| formula | space group | expt. | theory | result |
|---|---|---|---|---|
| Cu2TlKBr4 | I222, no. 23 | - | r²SCAN | density 4.675 g cm⁻³; avg. NN distance rNN 2.523 angstrom; a-axis lattice constant 7.838 angstrom; lattice parameter b 7.844 angstrom; length of lattice vector c 7.975 angstrom; mean shortest distance from Br to any other atom 2.262 angstrom |
| cuprous nitride | P6_322, no. 182 | Cu3N (anti-ReO3, Pm-3m): density 6.1 g/cm³ | GGA-PBEsol | density 7.996 g cm⁻³; avg. NN distance rNN 1.960 angstrom; a-axis lattice constant 4.729 angstrom; length of lattice vector c 4.389 angstrom; average distance from the Cu site to its 2 nearest neighbors 1.960 angstrom |
| lutetium monoxide | P6_3/mmc, no. 194 | - | r²SCAN | density 12.20 g cm⁻³; avg. NN distance rNN 2.351 angstrom; a-axis lattice constant 3.296 angstrom; length of lattice vector c 5.525 angstrom; average distance from the Lu site to its 6 nearest neighbors 2.351 angstrom |
| TaNb4C2N3 | P-6m2, no. 187 | - | r²SCAN | density 9.247 g cm⁻³; avg. NN distance rNN 2.224 angstrom; a-axis lattice constant 2.992 angstrom; length of lattice vector c 14.33 angstrom; average distance from the Ta site to its 6 nearest neighbors 2.263 angstrom |
| InHfS | P4/nmm, no. 129 | - | r²SCAN | density 9.029 g cm⁻³; avg. NN distance rNN 2.658 angstrom; a-axis lattice constant 3.780 angstrom; length of lattice vector c 8.378 angstrom; average distance from the In site to its 4 nearest neighbors 2.673 angstrom |
| AlGaAu2Ca | I-4m2, no. 119 | - | r²SCAN | density 8.697 g cm⁻³; avg. NN distance rNN 2.722 angstrom; a-axis lattice constant 4.173 angstrom; average distance from the Au site to its 5 nearest neighbors 2.622 angstrom |
| Ga2Al4P3N3 | P3m1 | - | r²SCAN | density 3.510 g cm⁻³; avg. NN distance rNN 2.060 angstrom; a-axis lattice constant 3.476 angstrom; length of lattice vector c 17.28 angstrom; average distance from the N site to its 4 nearest neighbors 2.029 angstrom |
| AlGe3C3N | Pm, no. 6 | - | HSE | density 5.279 g cm⁻³; avg. NN distance rNN 1.946 angstrom; a-axis lattice constant 5.235 angstrom; lattice parameter b 3.198 angstrom; length of lattice vector c 5.541 angstrom; lattice angle β of the conventional cell 90.06 ° |
| IrAsTe | P2_13, no. 198 | IrAsTe (pyrite type, Pa-3): density 11.19 g/cm³ (298 K, X-ray density) | r²SCAN | density 10.98 g cm⁻³; avg. NN distance rNN 2.551 angstrom; a-axis lattice constant 6.204 angstrom; average distance from the As site to its 4 nearest neighbors 2.543 angstrom |
| InAuAg3La | R3m, no. 160 | - | r²SCAN | density 10.13 g cm⁻³; avg. NN distance rNN 2.959 angstrom; a-axis lattice constant 5.612 angstrom; length of lattice vector c 13.96 angstrom; average bond length from Ag to its 6 closest atoms 2.815 angstrom; average bond length from Au to its 6 closest atoms 2.834 angstrom |
| cobalt diboride | P6_3/mmc, no. 194 | - | r²SCAN | density 5.833 g cm⁻³; avg. NN distance rNN 1.886 angstrom; a-axis lattice constant 2.851 angstrom; length of lattice vector c 6.517 angstrom; average distance from the Co site to its 8 nearest neighbors 2.050 angstrom |
| ruthenium monosilicide | Pnma, no. 62 | RuSi (cubic): density 8.246 g/cm³ | r²SCAN | density 7.986 g cm⁻³; avg. NN distance rNN 2.436 angstrom; a-axis lattice constant 5.733 angstrom; lattice parameter b 2.963 angstrom; length of lattice vector c 6.323 angstrom; average distance from the Ru site to its 10 nearest neighbors 2.641 angstrom |
| ZnLaGe | P4/nmm, no. 129 | - | r²SCAN | density 6.315 g cm⁻³; avg. NN distance rNN 2.863 angstrom; a-axis lattice constant 4.536 angstrom; length of lattice vector c 7.077 angstrom; average distance from the Ge site to its 4 nearest neighbors 2.736 angstrom |
| In2Cu3Ge | P6/mmm, no. 191 | - | r²SCAN | density 7.774 g cm⁻³; avg. NN distance rNN 2.624 angstrom; a-axis lattice constant 5.129 angstrom; length of lattice vector c 4.620 angstrom; average distance from the Cu site to its 10 nearest neighbors 2.636 angstrom |
| RuSr4N4 | C2/c, no. 15 | - | r²SCAN | density 5.061 g cm⁻³; avg. NN distance rNN 2.198 angstrom; a-axis lattice constant 6.658 angstrom; lattice parameter b 12.18 angstrom; length of lattice vector c 8.564 angstrom; lattice angle β of the conventional cell 106.4 ° |
| Cu5ZrP | P4/mmm, no. 123 | - | r²SCAN | density 7.312 g cm⁻³; avg. NN distance rNN 2.472 angstrom; a-axis lattice constant 3.850 angstrom; length of lattice vector c 6.741 angstrom; average distance from the Cu site to its first coordination shell 2.599 angstrom |